Simulation summary

Crystal, Case, Functional, Remark, Contact hyperfine coupling to the Zn-67 nucleus [MHz], ⁶⁷Zn hyperfine principal value (smallest in magnitude) [MHz], Intermediate-magnitude principal component of the zinc-67 hyperfine interaction [MHz], ⁶⁷Zn hyperfine principal value (largest in magnitude) [MHz]
reduced-density amorphous InGaZnO4 (ρ = 4.75 g cm⁻³), "Zn atom (neighbours O at 1.96, 2.01, 2.02 and 2.03 Å; nearest metal Zn at 2.80 Å; 5.07 Å from the defect) at an O vacancy holding one H (charge 0; as H on metal; the missing O was bonded to 1 In, 1 Ga and 1 Zn; nearest metals In at 1.8 Å, Zn at 2.0 Å, Ga at 2.3 Å, In at 3.7 Å and Zn at 4.1 Å)", HSE06 on r²SCAN geometries, not checked against measurements; a learned potential made the glass; the isotropic part lacks core polarization; this form is never the stable one in HSE06, 8.6, 7.9, 8.0, 9.9